{"formula": "α-cristobalite SiO2(101) with 4.9 single silanols per nm²", "case": "reaction O-AlMe(OiPr)* + H2O2 → O-Al(OMe)(OiPr)* + H2O (oxidant's insertion; following O-H* + AlMe2(OiPr) → O-AlMe(OiPr)* + CH4; the grafted Al is bonded to one O and one OH of the surface), 1.63 nm² cell", "xc": "transition-state theory on r2SCAN+rVV10", "remark": "not checked against measurements", "log10 of the rate constant of crossing the barrier in s⁻¹ (from the adsorbed state, 300 °C)": 4.6, "log10 of the rate constant of crossing the barrier in s⁻¹ (from the adsorbed state, 400 °C)": 6.1}